DFT results

According to r²SCAN, Rh₅Ge₃ in Pbam, orthorhombic has a relative change in cell parameter a (%) for a relative volume change of 1% of 0.43, a Δb/b (%) per 1% ΔV/V of 0.61 and a percentage lattice strain Δc/c at 1% volume dilatation of -0.04.